crystal	space group	system	functional	remark	conduction-band effective mass [mₑ]
RbNaZn3O4	Cm	-	r2SCAN meta-GGA	-	0.29
ZnNaRbO2	C2/c	-	r2SCAN meta-GGA	-	0.34
Pb4HfZr3S12	Pm	-	r2SCAN meta-GGA	-	0.86
CdSbO2Cl	C2/m	-	SOGGA	-	0.59
Sr2Ba2Se3Te	Pmmm	-	DFT (PBEsol)	doubtful	0.36
PtSrH4	Immm	[001], [100] shear strain component = +1.12%	r2SCAN meta-GGA	-	0.30
Cd3SbCl3	Pm	-	r2SCAN meta-GGA	-	0.23
CdBa2N2	I4/mmm	ε_[110] = -0.5%, uniaxial	GLLB-SC	doubtful	0.69
InGaB2As4	P1	-	r2SCAN meta-GGA	doubtful	0.15
C6H3I3	P2_12_12_1	pressure: 4.5 GPa	mTASK	-	1.08
ordered Cd0.8Zn0.2S	R3m	biaxially strained by +1.6% in the (0001) plane	vdW-DF2	-	0.13
C4O2Se4	P2_1/c	ε_biax = +1.5% in the (010) plane, all other strains zero	EV93	-	2.15
Ta2Lu3Y3O14	C2	-	DFT (PBEsol)	-	1.19
Al5PAs3Sb	Imm2	-	HSE06 hybrid DFT	doubtful	0.35
Al3GaInP5	R3m	biaxially strained by +1.2% in the (0001) plane	SCAN	doubtful	0.37
Ti2Hf2CaSr2BaO12	R3m	-	DFT (PBEsol)	-	0.95